Simulation summary

With a learned potential, on a structure that it relaxed and DFT didn't, we obtain for alpha-Ta2C (P-3m1) (partner: Ag(111)) a MLIP work of adhesion W_ad with Ag(111) (MLIP-relaxed structure, no DFT relaxation) of 3.32 J m⁻².